{"formula": "unsupported (110) slab of rutile SnO₂ (space group P42/mnm) containing 6 cation layers", "case": "2×1 cell, bare, doped with 2 Ga for Sn and 1 O vacancy per 43 Å² cell, dopants in the outermost cation layer", "xc": "one-shot HSE06 on r2SCAN+rVV10 orbitals and geometries", "remark": "not checked against measurements", "solution energy (taking up β-Ga2O3 and giving off rutile SnO2) [eV per Ga]": 0.237}
{"formula": "substrate-free Hf₀.₅Zr₀.₅O₂ film with a thickness of 6 cation layers, cut parallel to the (100) plane of the polar Pca21 crystal", "case": "polar axis c, Hf and Zr in alternate planes, 1×2 cell, bare, doped with 2 Ga for Hf and 1 O vacancy per 51 Å² cell, dopants in the outermost cation layer at the face with the lower vacuum level before doping", "xc": "r2SCAN+rVV10", "remark": "not checked against measurements; the doped film is only metastable", "solution energy (taking up β-Ga2O3 and giving off monoclinic HfO2) [eV per Ga]": -0.227, "change on doping in the vacuum-level step (face with the higher vacuum level before doping minus face with the lower vacuum level before doping) [eV]": -0.25}
{"formula": "substrate-free ZrO₂ film with a thickness of 6 cation layers, cut parallel to the (100) plane of the polar Pca21 crystal", "case": "polar axis c, 1×2 cell, bare, doped with 2 Ga for Zr and 1 O vacancy per 51 Å² cell, dopants in the outermost cation layer", "xc": "one-shot HSE06 on r2SCAN+rVV10 orbitals and geometries", "remark": "not checked against measurements; the doped film is only metastable", "solution energy (taking up β-Ga2O3 and giving off monoclinic ZrO2) [eV per Ga]": -0.146}